Computed values

gas-phase reaction Rh(hfac)(C2H4)2 + NH3 → Rh(NH2)(C2H4)2 + Hhfac, hfac: hexafluoroacetylacetonato; PBE0-D3(BJ) (remark: not checked against measurements); enthalpy of reaction at 298 K 180.3 kJ/mol; reaction entropy change at 298 K, 1 bar 57 J/(mol K)
F⁻-induced Al–N bond scission in the AlN model cluster Al(OH)₂(H₂O)-NHAl(OH)₂(H₂O) in water, 3 further explicit waters, etchant at 1 mol/L, a path on which the metal first binds the new group; DLPNO-CCSD(T)/CBS//B3LYP-D4 plus ωB97M-V/SMD solvation (remark: this method missed its lab check; the change with temperature is unreliable; the metal has fewer neighbors than in many solids, so may react far more easily than its film; the metal may hold too few waters; ωB97M-V's barriers on metals are below measured ones; forms with a further bridge, which can be much lower, were left out); log10(k_Eyring/s⁻¹) per bond at 80 °C with 1 mol/L etchant 4.6
RuAl (CsCl prototype), Σ5 (310)[001] symmetric tilt GB, Mg on Al site, one solute atom per 0.84 nm²; RPBE (remark: not checked against measurements); min E_seg vs. substitutional solute in bulk RuAl (E_seg < 0: segregation favored) -0.98 eV
gas-phase dissociation Ga(acac) → Ga + acac, acac: acetylacetonato; CCSD(T)//ωB97X-D3(BJ) (remark: not checked against measurements); bond strength (BDE, 0 K) 4.33 eV
InGaZnO₄ (amorphous, low density, 4.75 g/cm³), O atom (bonded to 1 In, 1 Ga and 2 Zn; 2.60 Å from the defect) at an O vacancy holding two H (charge +2; as one H on metal and a hydroxyl; the missing O was bonded to 2 In, 1 Ga and 1 Zn; nearest metals Ga at 1.9 Å, In at 2.2 Å, In at 2.6 Å, Zn at 2.6 Å and Zn at 3.5 Å); r2SCAN (remark: such values missed their lab check; a learned potential made the glass; the sign means little, as η is near 1); NQCC C_Q for ¹⁷O -2.45 MHz; quadrupole asymmetry parameter η 0.96
(010)-oriented YF₃ surface, ligand transfer F* + BCl3 → Cl* + BFCl2, which hands Cl to a top Y atom (originally bonded to 8 F), 1.66 nm² cell; ωB97M-V//r2SCAN+rVV10 (remark: r2SCAN+rVV10 missed its lab check on barriers; a lower path may exist; the saddle may be that of another motion); activation barrier relative to the adsorbed state 0.29 eV; transition-state energy relative to the separated reactants -0.72 eV; reverse reaction barrier with the products still adsorbed 0.15 eV; overall activation barrier including product desorption (maximum energy increase from any state to a subsequent one) 0.48 eV
rearranged F-bearing amorphous SiO₂ surface at an adsorbed HF coverage of 0.7 nm⁻², reaction HF(g) → HF(surface, split or whole), 1.45 nm² cell; (RPA+rSE)@PBEsol//r2SCAN+rVV10 (remark: not checked against measurements; a rebuilt layer, which a real surface needn't reach; one patch of a glass that a learned potential made); mean energy change of the reaction on going from zero to this coverage -1.00 eV
aqueous conversion of [TiO(C4H2O4)(H2O)3] (distorted octahedral, singlet, ligand bound by 2 carboxyl O) to [TiO(C4H3O4)(OH)(H2O)3] (octahedral, singlet, ligand bound by 1 carboxyl O, protonated at carboxyl O), balanced by liquid water; ligand, in any protonation state: maleate; r2SCAN-D4/SMD//B3LYP-D4 with no outer waters (remark: not checked against measurements); standard-state Gibbs free energy change (25 °C) 3.1 kJ/mol